Computed values

SiH2Cl2 adsorbed on TiN(111), with a full layer of F in the places of the next N, coverage 1.08 per nm², intact by rev-vdW-DF2 (remark: not checked against measurements; an idealized termination) => Ead (negative values indicate attraction to the surface) -0.27 eV
Re_2 cluster on the clean TaC(100) surface, lowest form found, unreacted with the surface by RPBE (remark: the same calculation in r2SCAN+rVV10 missed its lab check) => energy per atom to break the cluster up completely into isolated adatoms on the surface 0.99 eV, energy cost of splitting off one atom as an isolated adatom 1.98 eV, E/atom above the bulk metal 2.43 eV, binding energy per atom relative to free atoms (positive = bound) 4.62 eV
the reaction Ta(N(CH3)2)4(NH)* + H* → Ta(N(CH3)2)3(NH)* + HN(CH3)2* on N-terminated ε-TaN(10-11) by RPBE//rev-vdW-DF2 (remark: this method puts whole depositions too far uphill) => reaction energy relative to isolated adsorbed species, without coadsorbate interactions -1.78 eV
hexagonal hafnium (P6_3/mmc, hexagonal), B hopping between interstitial positions, at the highest saddle for diffusion within the (001) plane, B next to 6 Hf by r²SCAN => lower vibrational energy ħω of B perpendicular to the migration path (host atoms fixed) 56 meV, higher vibrational energy ħω of B perpendicular to the migration path (host atoms fixed) 86 meV
Σ3 (112)[1-10] symmetric tilt grain boundary in CsCl-type NiAl, pulled along its normal at 0 K with the lateral lattice held, 44-site bicrystal 4.0 Å across at its narrowest with boundaries 13 Å apart, 450 eV cutoff, strain counted from the clean bicrystal's length by r²SCAN => most-elongated Ni-Ni bond distance at the stress peak 3.23 Å, maximum cavity radius at peak stress, measured to the closest nucleus 2.0 Å, peak sideways sliding between neighbouring atoms at σ_max 0.3 Å
the first transition state in the aqueous cleavage of the Mo-O bond of MoO2(OH)-OMoO2OH (a cluster model of MoO3) by F⁻, 1 further explicit water, etchant at 1 mol/L, a path on which the metal first binds the new group; at this point: Mo-F forms and H transfer by ωB97M-V/SMD//B3LYP-D4 => Wiberg index of the scissile Mo–O bond to the leaving group 0.81, intrinsic atomic orbital (IAO) charge on the Mo center 1.93 e, intrinsic atomic orbital (IAO) charge of the departing oxygen -0.83 e, WBI(Mo–F, forming) 0.13
monoclinic ZrO2 (P21/c), Sc on Zr's site next to a vacancy of O, charge +2, spin 1/2, on the O site with 3 Zr at a mean 2.09 Å, about C1 symmetry, nucleus: Zr with 7 O at 2.03 to 2.27 Å, 2.22 Å from the atom with the most spin by PBEsol on HSE06 geometries => spin density integrated over the atom's Voronoi cell -0.008 electrons
polar o-ZrO2 with 12.5% of the cations replaced by Ce, (001) film at 0% biaxial strain, one quasi-random Zr28Ce4O64 cell, uniform polarization reversal with the polar and spacer layers swapping roles by r²SCAN (remark: not checked against measurements) => polarization switching barrier 25.5 meV per formula unit, total energy change on polarization reversal with the dopant configuration frozen 5.1 meV per formula unit, Ps along c (ΔP/2) 45.4 μC/cm2
hydroxylated α-Al2O3(0001) slab carrying 15.3 bridging OH groups per square nanometre, reaction O-Si(OEt)3* + H2O → O-Si(OH)(OEt)2* + EtOH (co-reactant's ligand exchange; following O-H* + Si(OEt)4 → O-Si(OEt)3* + EtOH; the grafted Si is bonded to one O of the surface), 1.37 nm² cell by rev-vdW-DF2//r²SCAN+rVV10 (remark: r2SCAN+rVV10 missed its lab check on barriers) => barrier height ΔE‡ referenced to the adsorbed reactant state 1.54 eV, energy of the transition state with respect to the infinitely separated reactants 0.95 eV, Ea,rev (from adsorbed products) 1.43 eV
amorphous indium gallium zinc oxide with an atomic ratio of In:Ga:Zn = 4:1:1, H atom (of a hydroxyl; nearest O at 0.967 and 2.47 Å; its O has In at 2.20 Å (which has 6 O), In at 2.21 Å (6 O), In at 2.38 Å (5 O)) at interstitial H (charge +1; as a hydroxyl; nearest metals In at 2.6 Å, In at 2.7 Å, In at 2.7 Å, In at 3.0 Å and In at 3.1 Å) by LAK on r²SCAN geometries (remark: such values missed their lab check, which had only other elements; a learned potential made the glass) => NQCC C_Q for ²H 0.300 MHz, EFG asymmetry parameter η 0.03
reaction HCOOH* → HCO* + OH* on Ru(10-15) precovered with 1.8 (EtCp) per nm², 1.69 nm² cell by harmonic transition-state theory on RPBE//rev-vdW-DF2 (remark: an adsorbed state may be short-lived) => log10 of the forward rate coefficient in s⁻¹ at 200 °C 7.4, log10 of the forward rate coefficient in s⁻¹ at 300 °C 8.4, log10 of the forward rate coefficient in s⁻¹ at 400 °C 9.1
amorphous SrTiO3, reaction Sr-O + NH3 → Sr-NH2 + H-O of one molecule with one Sr-O bond, at one 2.5 Å bond picked as typical, with the attacked Sr bonded to 8 O, and the leaving O to 1 Ti and 4 Sr at angles of 87°, 95°, 104° and 105° to the bond, at the transition state by r²SCAN+rVV10 (remark: a learned potential made the glass; other bonds change too; the attacked bond doesn't fully break) => net Bader charge of the strontium atom under attack 1.61 e, Bader charge q(O) of the leaving atom -1.35 e, Bader charge of the nitrogen from the molecule -1.35 e, net Bader charge on the transferring H 0.56 e
rutile germanium dioxide, Ir_Ge, charge 0, spin 1/2, about D2h symmetry by DD-PBE0 on HSE06 geometries => sum of Ge atomic spin populations -0.01 electrons, sum of Ir atomic spin populations 0.69 electrons, sum of O atomic spin populations 0.31 electrons
W(001)/orthorhombic Hf0.5Zr0.5O2/W(001) stack with 6.0 extra O atoms per nm², W atom (bonded to 1 C at 1.92 Å, 2 O at 2.00 to 2.15 Å and 5 W at 2.71 to 3.40 Å; bonded to the added C; 0.3 Å outside the electrode's outer plane that the polarization points towards) at C on O's site (in the electrode's outer plane that the polarization points towards) in a stack by r²SCAN ΔSCF (remark: atoms' shifts narrowly missed their lab check; one small model of the interface; the stack has a lower, rebuilt form; atoms move off their sites) => W 4f7/2 XPS peak position in binding energy (EF = 0, calibrated to one measured peak) 31.57 eV, W 4f core-level shift (CLS) referenced to the mean binding energy within the electrode in the absence of the defect 0.59 eV
the gas-phase protolysis NbCl5 + PH3 → Nb(PH2)Cl4 + HCl by PW6B95-D3(BJ)//ωB97X-D3(BJ) (remark: the same calculation in ωB97M-V missed its lab check on activation energies) => ΔH‡(298 K) relative to separated reactants on the singlet surface 78.4 kJ/mol
bilayer GaSe-structure In2SSe in AbbA BaaB stacking with S faces meeting at the interface (Se-In-In-S below, S-In-In-Se above), sites lettered from the bottom, anions in capitals by HSE06 on r²SCAN+rVV10 geometries (remark: not checked against measurements) => calculated bandgap 2.12 eV
non-crystalline Ga-Zn oxide of metal composition Ga:Zn = 5:1, H atom (neighbours Ga at 1.62 Å (which has 3 O), Ga at 1.75 Å (4 O); nearest O at 2.46 and 2.52 Å; H at 2.13 Å) at an O vacancy holding two H (charge 0; as two H on metals; the missing O was bonded to 3 Ga; nearest metals Ga at 1.7 Å, Ga at 1.9 Å, Ga at 2.3 Å, Ga at 3.3 Å and Ga at 3.4 Å) by HSE06 on r²SCAN geometries (remark: such values missed their lab check, which had only other elements; a learned potential made the glass) => NQCC C_Q for ²H 0.089 MHz, EFG asymmetry parameter η 0.33
titanium silicate model compound Si(OH)3-OTi(OH)3 undergoing H3PO4-facilitated Si–O hydrolysis in water, 3 further explicit waters, etchant at 1 mol/L, associative path by ωB97M-V/SMD//B3LYP-D4 (remark: this method missed its lab check; includes the metal's uptake of water; the metal may hold too few waters; forms with a further bridge, which can be much lower, were left out) => electronic energy of the entrance-channel complex relative to the separated-reactant asymptote -113.7 kJ/mol, electronic energy of TS1 (Si–O bond formation and 2 H transfers) relative to the separated reactants -37.6 kJ/mol, relative electronic energy of the adduct intermediate (separated reactants set to zero) -41.2 kJ/mol, electronic energy of the silicon–oxygen bond cleavage transition state (TS2) referenced to the infinitely separated reactants -24.8 kJ/mol, electronic energy ΔE of the product complex referenced to the free reactants -80.2 kJ/mol
gas-phase dissociative ionization e⁻ + Nb(O)Et3 → NbEt3⁺ + O + 2 e⁻ by B2GP-PLYP-D3(BJ)//ωB97X-D3(BJ) (remark: not checked against measurements) => thermochemical reaction threshold ΔE(0 K) 13.47 eV
non-crystalline Ga-Zn oxide of metal composition Ga:Zn = 1:1, O atom (bonded to 2 Ga and 1 Zn; 3.12 Å from the defect) at an O vacancy (charge +2; the missing O was bonded to 2 Ga and 1 Zn; nearest metals Ga at 2.7 Å, Ga at 3.2 Å, Ga at 3.3 Å, Zn at 3.4 Å and Ga at 3.5 Å) by r²SCAN (remark: not checked against measurements; a learned potential made the glass; includes a lasting rearrangement of the glass; without the cell's charged background, about 0.2 eV higher per unit of positive charge; with the core hole its sign may differ) => O 1s binding energy shift in the initial-state approximation, relative to the O mean in the pristine film -0.38 eV, ΔEB(O 1s, initial state) with respect to the same site in the defect-free cell -0.06 eV
amorphous InGaZnO4 of low density (5.24 g/cm³), metal with a share of the trapped electrons at interstitial H (charge -1; with two electrons trapped on metals) by r²SCAN (remark: such values missed their lab check; a learned potential made the glass; some sites may ionize in a larger cell; most sites include a lasting rearrangement of the glass; most sites are probably less stable than at charge +1) => arithmetic mean of the unsigned ⁶⁷Zn quadrupole couplings C_Q (eQV_zz/h) at 5 such zinc sites 24.8 MHz, ⁶⁷Zn NMR quadrupolar coupling magnitude abs(C_Q), lowest of 5 Zn sites 11.6 MHz, maximum magnitude of the ⁶⁷Zn quadrupolar coupling constant C_Q over 5 sites where that atom is Zn 41.4 MHz, SD (1σ) of abs(C_Q) for ⁶⁷Zn over 5 Zn sites 11.2 MHz
ZrSiO4 (I41/amd), Mo migration by the interstitial mechanism, path: the lowest for long-range travel along one line, charge +2 by HSE06 (remark: not checked against measurements) => diffusion barrier 1.09 eV, pressure derivative of the migration barrier, dE_m/dP 3.1 Å³
α-cristobalite SiO2(101) with 4.9 single silanols per nm², etch step (*O)3SiCl + HCl(g) + H2O(g) → (*O)2SiCl2 + *OH + H2O(g) (HCl breaking the Si-O back bond, with H2O as the proton's relay), 1.63 nm² cell by rev-vdW-DF2//r²SCAN+rVV10 (remark: not checked against measurements; a proton is already shared or passed in the adsorbed state) => energy of co-adsorption of both molecules prior to reaction (exothermic negative) -1.29 eV
Na-doped polar orthorhombic HfO2 (Pca2₁) with Na on 6.25% of cation sites and charge-compensating vacancies on 4.69% of O sites, stress-free, one quasi-random Hf30Na2O61 cell, single domain, axis 1 the long one and 3 along the polarization as counted from fluorite by r²SCAN (remark: not checked against measurements) => C44 72 GPa, C55 63 GPa, C66 88 GPa